Calculated properties

the solution-phase equilibrium C6H4N3⁻ + [Pt(H2O)4]²⁺ ⇌ [Pt(C6H5N3)(OH)(H2O)2]⁺ + H2O (solvent: water) (ligand, in any protonation state: benzotriazole) was studied in ωB97M-V/C-PCM//B3LYP-D4 with no outer waters (remark: the same calculation in ωB97M-V/SMD missed its lab check), where its log10 of the binding constant at 25 °C equals 31.2.
Within ωB97M-V/C-PCM//B3LYP-D4 with no outer waters, Cl⁻ coordination to aqueous [CrCl4(H2O)2]⁻ that releases H2O and forms [CrCl5(H2O)]²⁻ (remark: the same calculation in ωB97M-V/SMD missed its lab check) is found to have a log10 of the binding constant at 25 °C of -0.1.
the ligand-exchange equilibrium [Co(H2O)6]³⁺ + C2H4NO2⁻ ⇄ [Co(C2H4NO2)(H2O)4]²⁺ + 2 H2O in aqueous medium (ligand, in any protonation state: glycinate) was studied in ωB97M-V/SMD//B3LYP-D4 with no outer waters (remark: this method missed its lab check; the method's mean absolute error on like measurements is 8.1 log units), where its log10 of the binding constant at 25 °C equals 30.6 and its standard Gibbs energy of reaction at 25 °C equals -174.7 kJ/mol.
Within r²SCAN-D4/SMD//B3LYP-D4 with no outer waters, the aqueous equilibrium [Ni(H2O)6]²⁺ + C6H5N3 ⇌ [Ni(C6H5N3)(H2O)5]²⁺ + H2O (ligand, in any protonation state: benzotriazole) (remark: the same calculation in ωB97M-V/SMD missed its lab check; the method's mean absolute error on like measurements is 8.8 log units) is found to have a log10 of the binding constant at 25 °C of 2.3.
Within r²SCAN-D4/SMD//B3LYP-D4 with 12 explicit outer waters, the ligand-exchange equilibrium [Al(H2O)6]³⁺ + C3H5O3⁻ ⇄ [Al(C3H5O3)(H2O)4]²⁺ + 2 H2O in aqueous medium (ligand, in any protonation state: L-lactate) (remark: the same calculation in ωB97M-V/SMD missed its lab check; the method's mean absolute error on like measurements is 1.9 log units) is found to have a log10 of the binding constant at 25 °C of 6.0.
[Ni(NH3)5(H2O)]²⁺(aq) + NH3(aq) ⇌ [Ni(NH3)6]²⁺(aq) + H2O was studied in LC-ωPBE-D3(BJ)/SMD//B3LYP-D4 with no outer waters (remark: the same calculation in ωB97M-V/SMD missed its lab check; the method's mean absolute error on like measurements is 8.8 log units), where its log10 of the binding constant at 25 °C equals 2.5.
Within ωB97M-V/SMD//B3LYP-D4 with 12 explicit outer waters, the aqueous equilibrium [Ni(H2O)6]²⁺ + CH3O3S⁻ ⇌ [Ni(CH3O3S)(H2O)5]⁺ + H2O (ligand, in any protonation state: methanesulfonate) (remark: this method missed its lab check; the method's mean absolute error on like measurements is 1.8 log units) is found to have a log10 of the binding constant at 25 °C of 3.0 and a standard Gibbs energy of reaction at 25 °C of -17.1 kJ/mol.
the reaction [Mn(H2O)6]²⁺ + SO4²⁻ ⇌ [Mn(SO4)(H2O)5] + H2O in aqueous solution (ligand, in any protonation state: sulfate) was studied in r²SCAN-D4/SMD//B3LYP-D4 with no outer waters (remark: the same calculation in ωB97M-V/SMD missed its lab check; the method's mean absolute error on like measurements is 8.8 log units), where its log10 of the binding constant at 25 °C equals 11.3.
Within r²SCAN-D4/SMD//B3LYP-D4 with 12 explicit outer waters, the displacement of H2O from neutral [MoF4(H2O)2] by F⁻ in water to give the [MoF5(H2O)]⁻ anion (remark: the same calculation in ωB97M-V/SMD missed its lab check; the method's mean absolute error on like measurements is 1.9 log units) is found to have a log10 of the binding constant at 25 °C of 0.6.
Within PBE0-D3(BJ)/SMD//B3LYP-D4 with no outer waters, [Ni(H2O)6]²⁺(aq) + CH4N2S(aq) ⇌ [Ni(CH4N2S)(H2O)5]²⁺(aq) + H2O (ligand, in any protonation state: thiourea) (remark: the same calculation in ωB97M-V/SMD missed its lab check; the method's mean absolute error on like measurements is 8.8 log units) is found to have a log10 of the binding constant at 25 °C of 1.9.
Within ωB97M-V/SMD//B3LYP-D4 with no outer waters, [Ni(H2O)6]²⁺(aq) + CH4N2O(aq) ⇌ [Ni(CH4N2O)(H2O)5]²⁺(aq) + H2O (ligand, in any protonation state: urea) (remark: this method missed its lab check; the method's mean absolute error on like measurements is 8.1 log units) is found to have a log10 of the binding constant at 25 °C of 1.5 and a standard Gibbs energy of reaction at 25 °C of -8.3 kJ/mol.
Within ωB97M-V/SMD//B3LYP-D4 with no outer waters, the aqueous-phase complex formation step [CoF(H2O)5]⁺ + F⁻ ⇄ [CoF2(H2O)4] + H2O (remark: this method missed its lab check; the method's mean absolute error on like measurements is 8.1 log units) is found to have a log10 of the binding constant at 25 °C of 10.3 and a standard Gibbs energy of reaction at 25 °C of -58.7 kJ/mol.
[Hg(H2O)6]²⁺(aq) + C3H4N2(aq) ⇌ [Hg(C3H4N2)(H2O)5]²⁺(aq) + H2O (ligand, in any protonation state: imidazole) was studied in ωB97M-V/SMD//B3LYP-D4 with 12 explicit outer waters plus a DLPNO-CCSD(T) correction found without them (remark: the same calculation in ωB97M-V/SMD missed its lab check; the method's mean absolute error on like measurements is 2.3 log units), where its log10 of the binding constant at 25 °C equals 9.1.
Within PBE0-D3(BJ)/SMD//B3LYP-D4 with no outer waters, the formation of [Ni(C3H6NO3)(H2O)4]⁺ from [Ni(H2O)6]²⁺ and C3H6NO3⁻ with release of 2 H2O in aqueous solution (ligand, in any protonation state: L-serinate) (remark: the same calculation in ωB97M-V/SMD missed its lab check; the method's mean absolute error on like measurements is 8.8 log units) is found to have a log10 of the binding constant at 25 °C of 15.2.
Within ωB97M-V/SMD//B3LYP-D4 with no outer waters, the formation of [Co(C2H4NO2)(H2O)4]⁺ from [Co(H2O)6]²⁺ and C2H4NO2⁻ with release of 2 H2O in aqueous solution (ligand, in any protonation state: acetohydroxamate) (remark: this method missed its lab check; the method's mean absolute error on like measurements is 8.1 log units) is found to have a log10 of the binding constant at 25 °C of 16.3 and a standard Gibbs energy of reaction at 25 °C of -92.8 kJ/mol.
the aqueous equilibrium [In(H2O)6]³⁺ + C3H3N2⁻ ⇌ [In(C3H4N2)(OH)(H2O)4]²⁺ + H2O (ligand, in any protonation state: pyrazole) was studied in ωB97M-V/C-PCM//B3LYP-D4 with no outer waters (remark: the same calculation in ωB97M-V/SMD missed its lab check), where its log10 of the binding constant at 25 °C equals 33.1.